Simulation summary

formula, case, theory, remark, result
CH2* → CH* + H* on the Si-terminated NiSi2(111) surface, -, r2SCAN+rVV10//rev-vdW-DF2, not checked against measurements, energy of reaction with all species adsorbed separately 0.57 eV
reaction Ir(cyclo[CCH2CH2CHCHCH2CH2CH])* → Ir* + cyclo[CCH2CH2CHCHCH2CH2CH]* on Ir(111) precovered with 3.9 O per nm², 1.03 nm² surface supercell, RPBE//rev-vdW-DF2, this method puts whole depositions too far uphill, energy of reaction with all species adsorbed separately 0.96 eV
CH2OH(ads) → HCHO(ads) + H(ads) on RhAl(110) with mixed Al/Rh termination, -, r2SCAN+rVV10//rev-vdW-DF2, not checked against measurements, energy of reaction with all species adsorbed separately -0.43 eV
Si2H6* + F* → SiH3SiH2* + HF* on Mo(110) predosed to 10.7 F per nm², 1.12 nm² surface supercell, optB88-vdW//rev-vdW-DF2, "not checked against measurements; the layer rearranges into a higher form than its reference, and a lower one may exist; an adsorbed state may be short-lived; it may split as it lands; the layer has a lower arrangement that the search missed", energy of reaction with all species adsorbed separately -0.56 eV
amorphous SiO2 with 4.1 OH per nm², "reaction [C4H7O2]* + Ru(tmm)(CO)3 → [C4H7O2]Ru(tmm)(CO)2* + CO (Ru(tmm)(CO)3 = tricarbonyl(trimethylenemethane)ruthenium) at a full inhibitor layer of butanoic acid (bound by nPrCOOH + OH* → C4H7O2* + H2O; 3.4 per nm²), 1.45 nm² cell", ωB97M-V//r2SCAN+rVV10, not checked against measurements; one patch of a glass that a learned potential made; the slab has a lower form, "ΔE, separated reactants → adsorbed products 0.53 eV; ΔE_r for non-interacting reactants going to non-interacting products 0.78 eV"
dissociation of adsorbed SiHCH3 into adsorbed SiCH3 and H on Cu(111), -, rev-vdW-DF2, not checked against measurements, energy of reaction with all species adsorbed separately -0.07 eV
Ge(001)-2×1:H (otherwise fully H-covered) at +1.5% in-plane strain, "reaction Cl* + H* → HCl(g) (recombinative desorption) with one atom from each of two neighbouring top atoms that aren't dimerised (GeH-Cl and GeH-H), surface cell area 2.64 nm²", r2SCAN+rVV10, not checked against measurements, "reaction energy with products at infinite separation 0.59 eV; ΔE_r to the adsorbed product state, prior to desorption 0.43 eV; energy of desorption of the gaseous product 0.16 eV"
"Si(100)-(2×1), with one H on each dimer atom", "etch step (*Ge)2(*GeH)SiH + H2O2(g) → (*Ge)2SiH(OH) + *GeH(OH) (H2O2 breaking the Si-Ge dimer bond; Ge in place of three of the site's Si neighbours), 1.18 nm² cell", r2SCAN+rVV10, not checked against measurements, reaction energy from the separated reactants to the product -4.64 eV
the reaction Mo(NH)F4* → MoF4* + NH* on Mo/N-terminated β-Mo2N(001), -, rev-vdW-DF2, this method puts whole depositions too far uphill, energy of reaction with all species adsorbed separately -0.11 eV
bare C54-TiSi2(001), "reaction C5H13O2Si* → C3H7* + C2H6O2Si* at a full inhibitor layer of trimethoxy(propyl)silane (bound by Si(nPr)(OMe)3 → SiC5H13O2* + CH3O*; 1.3 per nm²), 1.57 nm² cell", r2SCAN+rVV10, this method missed its lab check on layers' densities and losses; other bonds change too; the products may lie far above their lowest places; the slab has a lower form, reaction energy to the adsorbed products 0.93 eV
Al(N(CH3)2)2I* → Al(N(CH3)2)2* + I* on the Al-terminated θ-CuAl2(001) surface, -, rev-vdW-DF2, this method puts whole depositions too far uphill, energy of reaction with all species adsorbed separately 0.33 eV
amorphous Al2O3 film surface with an areal OH density of 7.2/nm², "reaction Mo(CO)6 → Mo(CO)5* + CO at a full inhibitor layer of iodoethane (bound by EtI + H* → C2H5* + HI; 4.5 per nm²), 1.11 nm² surface unit cell", HSE06-D3(BJ)//r2SCAN+rVV10, not checked against measurements; one patch of a glass that a learned potential made; the slab has a lower form, "ΔE, separated reactants → adsorbed products 1.46 eV; ΔE_r for non-interacting reactants going to non-interacting products 1.47 eV"
dissociation of adsorbed cyclo[C(CF3)CHC(CF3)OSiHO] into cyclo[C(CF3)CHC(CF3)OSiO]* and H* on Rh(111), -, rev-vdW-DF2, not checked against measurements, energy of reaction with all species adsorbed separately 0.17 eV
"fluorinated rutile GeO2(110), with 5.6 terminal F and 5.6 bridging F per nm²", "etch step *GeF2 + HCl(g) → *GeF2-Cl + H (on 1 O) (HCl splitting its H-Cl bond), at a site with one Ge that starts bonded to O at 1.84, O at 1.84, O at 1.86, O at 1.86, F at 1.92 and F at 1.92 Å, 1.07 nm² cell", RPBE//r2SCAN+rVV10, not checked against measurements; other bonds change too; sensitive to the slab's thickness; the product isn't quite the equation's, reaction energy from separated reactants to product 2.83 eV
SiHI3(ads) → SiI3(ads) + H(ads) on NiSi(111) with mixed Ni/Si termination, -, rev-vdW-DF2, not checked against measurements, energy of reaction with all species adsorbed separately -1.52 eV
splitting of adsorbed CO into carbon and oxygen adatoms on the (10-15) surface of ruthenium precovered with 8.9 CO per square nanometer, 1.35 nm² surface supercell, RPBE//rev-vdW-DF2, "not checked against measurements; the layer rearranges into a higher form than its reference, and a lower one may exist; the search may have missed a lower arrangement of the layer", energy of reaction with all species adsorbed separately 0.00 eV
H2O* → OH* + H* on the Al-terminated RuAl(100) surface, -, RPBE//rev-vdW-DF2, not checked against measurements, energy of reaction with all species adsorbed separately -0.93 eV
H loss from BHN(C(CH3)(NCH3))(CH3)* to give BN(C(CH3)(NCH3))(CH3)* + H* on the Ni(111) facet, -, RPBE//rev-vdW-DF2, not checked against measurements, energy of reaction with all species adsorbed separately -0.39 eV
Pt(111) with its terrace covered by 3.7 Br per nm², "etch step *PtBr + *Br → PtBr2(g) (the Pt is an adatom, and takes Br from the terrace), surface unit cell of 1.07 nm²", RPBE//r2SCAN+rVV10, not checked against measurements; its electronic state is in doubt; other bonds change too, reaction energy with the products still adsorbed -0.40 eV
splitting of chemisorbed SiHF3 into adsorbed SiF3 and a hydrogen adatom on Si-terminated WSi2(112) with the tetragonal structure, -, rev-vdW-DF2, not checked against measurements, energy of reaction with all species adsorbed separately -1.08 eV
amorphous HfO2 film surface with an areal OH density of 6.7/nm², "reaction AsH3 → AsH2* + H*, 1.19 nm² surface unit cell", optB88-vdW//r2SCAN+rVV10, not checked against measurements; one patch of a glass that a learned potential made, "ΔE, separated reactants → adsorbed products 1.32 eV"
surface reaction CoCl2* + SiI3* ⟶ CoCl* + SiClI3* on the Co/Si-terminated CoSi(100) slab, -, r2SCAN+rVV10//rev-vdW-DF2, this method puts whole depositions too far uphill; the energy of spin polarization is rev-vdW-DF2's; an adsorbate has partly split; the slab's lower magnetic state isn't used, energy of reaction with all species adsorbed separately 0.79 eV
borophosphosilicate glass with three B and two P to 14 Si (modelled as Si28B6P4O75), "reaction Si-O + H2 → Si-H + H-O of one molecule with one Si-O bond, mean over 3 typical bonds", PBE0-D3(BJ) on r2SCAN+rVV10 geometries, the same calculation in r2SCAN+rVV10 missed its lab check on reaction energies; the glass is a bond-switching model, "reaction energy ΔE referenced to the isolated molecule and the bare glass, negative if favorable 1.26 eV"
the reaction CH3CHCH* → CH2CHCH* + H* on Hf/N-terminated HfN(100), -, rev-vdW-DF2, not checked against measurements; the program warned about an electronic state, energy of reaction with all species adsorbed separately -0.15 eV